First-principles data

We ran r²SCAN+D3(BJ) on Sc4Te3S9 in Cm and found that its mean interatomic distance between tellurium and its 5 nearest neighbouring atoms is 2.759 Å and its mean interatomic distance between sulfur and its 5 nearest neighbouring atoms is 2.698 Å.